Computed values

formula & symmetry & case & functional & defect's formation energy in mid-gap, under the growth that favours it [eV] \\
\hline
Cu₆TaVS₈ & P4̄m2, tetragonal & nickel replacing copper & the study of a defect (r²SCAN, against HSE06's band edges) & 0.25 \\